| formula | space group | functional | calculated band-gap energy reduced by the depth of the small hole polaron level [eV] |
|---|---|---|---|
| ScOBr | Pmmn, #59 | derived from HSE06, and from the study of self-trapping (r2SCAN+rVV10, with the carrier's self-interaction removed) | 3.18 |
| NaWO2(AsO4) | Pna21, #33 | derived from HSE06, and from the study of self-trapping (r2SCAN, with the carrier's self-interaction removed) | 2.53 |